Calculated properties

According to PBEsol, Pb5S2SeTe2 [I4mm, no. 107] (+1.6% (110) biaxial strain) has an energy relative to the unstrained structure of 4.515 meV/atom and a mean in-plane stress (negative in compression) of 1.486 GPa.